[r2SCAN+rVV10] β-Si₃N₄(0001) with 6.0 OH/nm² and 6.0 NH/nm², tricarbonyl(trimethylenemethane)ruthenium adsorbed on a full inhibitor layer of (dimethylamino)trimethylsilane (bound by SiMe3(NMe2) + H* → SiC3H9* + C2H7N; 2.0 per nm²), less one molecule per cell,, 1.50 nm² cell (remark: the slab has a lower form): shortest carbon–hydrogen distance, from the molecule to the surface = 2.35 Å, Ru height of the precursor above the pristine layer's top heavy atom = 1.2 Å, net Bader charge of the adsorbed molecule = 0.01 e
[r2SCAN+rVV10] OCH₃-terminated α-cristobalite SiO₂(101) (4.9 OCH₃/nm²), (dimethylamino)trimethylsilane adsorbed, 1.63 nm² cell (remark: a lower, reacted state exists): shortest carbon–hydrogen distance, from the molecule to the surface = 2.56 Å, net Bader charge of the adsorbed molecule = 0.02 e